{"compound": "VTiSr2O6", "space_group": "P4/mmm", "method": "PBE", "density of states within about 0.2 eV of the Fermi level [states/eV per atom]": 0.247, "spin polarisation near the Fermi level [%]": 72.90, "largest spin moment on one atom [μB]": 0.818}
{"compound": "GaSe", "space_group": "I4/mcm", "system": "uniaxial strain ∥ [110]: +1.2%", "method": "LDA", "energy relative to the unstrained cell [meV/atom]": 0.458, "uniaxial stress, positive in tension [GPa]": 0.694}
{"compound": "B4N3P", "space_group": "Cm", "system": "biaxially strained by +1.5% in the (001) plane", "method": "r²SCAN", "electron effective mass [electron masses]": 0.44}
{"compound": "AlRuLa2O6", "space_group": "P4/mmm", "method": "PBEsol", "density of states within about 0.2 eV of the Fermi level [states/eV per atom]": 0.339, "spin polarisation near the Fermi level [%]": -10.49, "largest spin moment on one atom [μB]": 0.209}
{"compound": "monoclinic HfO2", "method": "PBE", "electron effective mass [electron masses]": 1.44}
{"compound": "SnBiAuPd3", "space_group": "P3m1", "method": "PBE", "density of states within about 0.2 eV of the Fermi level [states/eV per atom]": 0.510, "Drude plasma energy (mean over directions) [eV]": 5.779, "Drude plasma energy (in the basal plane) [eV]": 5.992, "Drude plasma energy (along c) [eV]": 5.327, "resistivity times mean free path, ρλ (mean over directions) [10⁻¹⁶ Ω m²]": 10.68, "resistivity times mean free path, ρλ (in the basal plane) [10⁻¹⁶ Ω m²]": 10.18}
{"compound": "MoBe2", "space_group": "Fd-3m", "system": "9 GPa", "method": "r²SCAN", "volume [Å³ per atom]": 10.0}
{"compound": "TiTaMoAl9", "space_group": "Fmm2", "method": "MACE-MPA-0 (machine-learned potential)", "bulk modulus [GPa]": 148}
{"compound": "YLuO3", "space_group": "P3m1", "system": "biaxially strained by +1% in the (0001) plane", "method": "PBE", "volume [Å³ per atom]": 13.5}
{"compound": "NbInC2", "space_group": "P6_3mc", "method": "HSE06@PBE", "calculated smallest direct gap [eV]": 1.679}
{"compound": "MoTiSi4", "space_group": "Amm2", "system": "biaxially strained by -1.2% in the (100) plane", "method": "SevenNet-l3i5 (machine-learned potential)", "energy relative to the unstrained cell [meV/atom]": 1.609, "mean in-plane stress, positive in tension [GPa]": -1.478}
{"compound": "Ni3CoSi8", "space_group": "C2/m", "system": "biaxially strained by -2% in the (100) plane", "method": "vdW-DF-C09", "density of states within about 0.4 eV of the Fermi level [states/eV per atom]": 0.200, "energy relative to the unstrained cell [meV/atom]": 10.56, "mean in-plane stress, positive in tension [GPa]": -6.743}